| formula | symmetry | system | theory | remark | result |
|---|---|---|---|---|---|
| SnSi4C | Imm2 | - | r2SCAN+SOC | - | N(E) within ~0.2 eV of EF 0.116 states/eV per atom |
| Ge5Si | P2_1 | - | PBEsol | - | effective mass of electrons 0.11 m_e |
| TaNb3As4 | C2 | - | PBEsol | - | G_Hill 98.54 GPa; Young's modulus (Voigt–Reuss–Hill average) 250.3 GPa; highest Gamma-point phonon wavenumber of the calculated cell 298.3 cm⁻¹; energy of mixing ΔE_mix (reference states: NbAs and TaAs, both in space group I41md) -1.506 meV/atom; νH 0.270; polycrystalline longitudinal elastic wave velocity vl 5.829 km/s |
| SrCuF4 | I4/mcm | - | HSEsol | - | calculated VBM–CBM gap 5.13 eV |
| Cd3Zn3Te5Se | Cm | - | vdW-DF2 | doubtful | effective mass of electrons 0.13 m_e |
| Sn6Si3Ge | R3m | pressurized to 4.5 GPa | PBE0 | - | volume 27.0 Å^3/atom |
| HfZr3Ta2N6 | C2 | - | PBEsol | - | calculated VBM–CBM gap 0.00 eV |
| Sr2CrNbO6 | C2/m | - | r2SCAN | not the ground state | volume 12.2 Å^3/atom |